Calculated properties

Formula  Symmetry  Case  Method  Remark  Valence band maximum below the vacuum level [eV]
LiZnPO4·H2O  Pna21  (110) surface, ending in half a plane of Li2H4 over O, from the bulk band edges  hybrid DFT (HSE06)  -  7.99
triclinic C12H24MgO2  P-1  (001)-oriented surface, outermost layer H, subsurface H, H2C, 3 H, C, H, H2C, H, C, H2C, C, O, MgO, HC, H2C2 and 2 H, from the bulk band edges  hybrid DFT (HSE06)  -  4.50
monoclinic SrTiP2O8  C2/c  (20-1)-oriented surface, outermost layer a half layer of SrO2, subsurface 2 O, from the bulk band edges  DFT (r2SCAN)  -  7.99
GaAl(BO3)2  R-3  (01-12) surface, ending in half a plane of B2O2 over 2 O, from the bulk band edges  hybrid DFT (HSE06)  -  9.70
tetragonal Mg2SmH7  P4_12_12  (100)-oriented surface, outermost layer H (out of MgH2), subsurface MgH (out of MgH2), 2 H, H, H, Sm2Mg2H2, H, H, 2 H, MgH2, MgH2 and 2 H, from the bulk band edges  hybrid DFT (HSE06)  4f levels left out  5.75
monoclinic NaCu2Se2O10H2  C2/m  (20-1)-oriented surface, outermost layer O, subsurface O, Se and H, from the bulk band edges  hybrid DFT (HSE06)  -  9.89
tetragonal strontium orthostannate  P4_2/ncm  (100)-oriented surface, outermost layer a half layer of O, subsurface O, from the bulk band edges  DFT (r2SCAN)  -  6.35
trigonal In2Bi4S9  P-3c1  (01-12)-oriented surface, outermost layer S, subsurface 2 S, from the bulk band edges  hybrid DFT (HSE06)  -  5.54
β-tin(II) pyrophosphate  P-1  (010)-oriented surface, outermost layer a half layer of O, subsurface Sn, from the bulk band edges  hybrid DFT (HSE06)  -  7.48
TiO(SO4)·H2O  P212121  (010) surface, ending in O over Ti, O, O, O, OSH2, O, O, OSH2, O, O, O, Ti, O, O, Ti, O, O, O and OSH2, from the bulk band edges  DFT (r2SCAN)  -  8.93
monoclinic ordered ZnGe0.5Si0.5N2  P2_1  (100)-oriented surface, outermost layer ZnGeN, subsurface N, from the bulk band edges  hybrid DFT (HSE06)  -  6.75
Cu4SiP8  I41/a  (100) surface, ending in P over Cu, from the bulk band edges  hybrid DFT (HSE06)  -  5.33
wurtsalt ZnZrN2  P3m1  (11-20) surface, ending in ZnZrN2 over ZnZrN2, from the bulk band edges  hybrid DFT (HSE06)  -  4.61
monoclinic Na2CuV2O4F6·2H2O  P2_1/c  (001)-oriented surface, outermost layer H, subsurface H and O, from the bulk band edges  hybrid DFT (HSE06)  -  7.43
orthorhombic magnesium sulphate  Pnma  (021)-oriented surface, outermost layer 0.5 O (out of MgSO2), subsurface a half layer of O, a half layer of O, MgSO1.5 (out of MgSO2) and O, from the bulk band edges  DFT (r2SCAN)  -  8.29
orthorhombic SrB4S7  Pmn2_1  (100)-oriented surface, outermost layer SrS, subsurface BS2, from the bulk band edges  hybrid DFT (HSE06)  -  5.33
TmVO4  I41/amd  (100) surface, ending in O over TmVO2, from the bulk band edges  DFT (r2SCAN)  4f levels left out  8.07
monoclinic VHfSrO5  C2/c  (100)-oriented surface, outermost layer O, subsurface O and SrHfVO, from the bulk band edges  hybrid DFT (HSE06)  -  5.36
trigonal NaTb(SO4)2·H2O  P3_121  (11-20)-oriented surface, outermost layer 3 O, subsurface O2H2, from the bulk band edges  hybrid DFT (HSE06)  4f levels left out  9.12
warwickite MgGaO4B  -  (102)-oriented surface, outermost layer MgGa, subsurface MgGaO8, from the bulk band edges  DFT (r2SCAN)  -  7.08
monoclinic Sr2GeF8  C2/m  (100)-oriented surface, outermost layer Sr, subsurface 3 F, from the bulk band edges  hybrid DFT (HSE06)  -  7.85
tetragonal SnIn2ZnSb4  I-42m  (110)-oriented surface, outermost layer ZnSnSb2, subsurface Sb, from the bulk band edges  hybrid DFT (HSE06)  -  4.84
orthorhombic BiSr3P  Pnma  (001)-oriented surface, outermost layer 2 Sr, subsurface Sr, from the bulk band edges  hybrid DFT (HSE06)  -  3.18
FeTi2O5  Cmcm  (001) surface, ending in O over Ti, from the bulk band edges  hybrid DFT (HSE06)  -  5.51